First-principles data

## (001) bcc Mo surface, d_slab = 11.0 Å
PBEsol results
surface energy σ: 3.62 J m-2
experimental value: Mo (bcc, Im-3m): mean surface energy = 2.2 J/m²

## (010) K2NaAlAs2 surface (space group No. 72), d_slab = 7.6 Å
r2SCAN results
conduction band minimum below the vacuum level: 0.97 eV

## (100) Mg2SnSiN4 surface (space group No. 82), d_slab = 11.8 Å
PW91 results
workfunction: 5.13 eV

## As2O3 (space group P21/c), sheet, 2 layers
r2SCAN+rVV10 results
valence band maximum below the vacuum level: 6.37 eV

## zinc-blende SnSi
MACE-MPA-0 (machine-learned potential) results
bulk elastic modulus: 70 GPa

## Cd4Te3Se (space group No. 160), neutral cadmium vacancy (V_Cd) (site 1 of 2), biaxially strained by -3% in the (111) plane, cell of 32 atoms
LDA results
mean radial shift ⟨Δr⟩ of the defect's first neighbours (negative if inward): -0.345 Å
largest displacement of a host atom: 0.402 Å

## Ga2AlSb3 (space group Imm2), (100) surface, 6.5 Å film
rVV10 results
valence band maximum below the vacuum level: 4.79 eV

## (100) Cu2ScN2I surface (space group No. 119), d_slab = 8.1 Å
PBE results
workfunction: 4.99 eV

## MgZn2S3 (space group No. 156), neutral sulfur vacancy (V_S) (next to 4 Zn), relative to the pure elements, supercell of 24 atoms
LDA results
E_form: 4.13 eV

## LiCa2Mg (space group No. 225), zirconium on the calcium site (Zr_Ca), sublattice concentration 1/16
PBE results
density of states within about 0.4 eV of the Fermi energy: 0.938 states/eV per atom

## Ga4AlSb5 (space group No. 44)
PBE results
VRH shear modulus G: 28.77 GPa
aggregate Young's modulus Y (VRH): 71.27 GPa
Poisson's ratio from the Hill-averaged bulk and shear moduli: 0.239
estimated Vickers hardness (empirical correlation): 4.344 GPa
vL (polycrystal): 4.073 km s⁻¹
vt (polycrystal): 2.386 km s⁻¹

## (100) Zr5CN4 surface (space group No. 12), d_slab = 4.7 Å
PBEsol results
workfunction: 3.95 eV